First-principles data

r2SCAN meta-GGA predicts that the (001) surface of Sc2Ti2CBi2 (I4/mmm) (22.3 Å film) has an average nearest-neighbor distance ⟨dNN⟩ of 2.425 Å, a slab thickness d between the centres of the outermost atoms of 19.66 Å and a shortest interatomic distance of 2.136 Å. r2SCAN meta-GGA predicts that the (110) face of tetragonal RuCuAl3 (I4mm) (4.4 Å thick layer) has a surface formation energy of 1.5 J m-2. rMS-RPBEl predicts that a sheet of monoclinic PtVMoSe6 (Cm) (number of layers: 1) (remark: doubtful: it includes the strain energy of another functional's geometry) has a ΔHf of -0.5 eV per atom. optB88-vdW gives the (010) surface of Cu2HgGeS3Te (Cm) (11.9 Å film) an IP of 5.6 eV.